First-principles data

With GGA-PBEsol, we obtain for W6Nb5MoPt4 (I-42m) (remark: doubtful) a W3Mo3Pt2–W3Nb3Pt2 mixing energy (P-4m2 endmembers as reference) of 3.255 meV/atom.